CsYLuF7 in Amm2, on the lattice of CsLuScF7 by DFT (PBEsol) => average ε∞ 2.429, polarization-averaged long-wavelength refractive index 1.559
PdSr3Ba in Pm-3m, no. 221 by mBEEF (remark: doubtful) => density of states within about 0.2 eV of the Fermi energy 0.853 states/eV per atom